initially bare tetragonal SrTiO3(001), SrO-ended, after adsorbing 5.0 HF per nm², 1.21 nm² cell | r2SCAN+rVV10 (remark: a rebuilt layer, which a real surface needn't reach; from a provisional projection) | mean ICOHP of the intact back bonds to Sr, Ti before the modification (surface O bonded to 1 H of the added atoms): -2.13 eV | mean ICOHP of the intact back bonds to Sr, Ti after the modification (surface O bonded to 1 H of the added atoms): -1.41 eV